cubic BaPbO3: calculated and measured properties

### Lattice constant a
| source | value | notes |
|---|---|---|
| r2SCAN meta-GGA | 4.292 Å | calculated |
| DFT (PBEsol) | 4.293 Å | calculated |
| DFT-LDA | 4.252 Å | calculated |
| DFT (PBE) | 4.343 Å | calculated |
| expt. | 4.273 Å | cubic perovskite |
| expt. | 4.262 Å | cubic perovskite |

### Density
| source | value | notes |
|---|---|---|
| DFT-LDA | 8.474 g/cm³ | calculated |
| DFT (PBE) | 7.924 g/cm³ | calculated |
| r²SCAN+rVV10 | 8.34 g/cm³ | calculated |
| r2SCAN meta-GGA | 8.24 g/cm³ | calculated |
| DFT (PBEsol) | 8.241 g/cm³ | calculated |
| expt. | 8.3 g/cm³ | perovskite |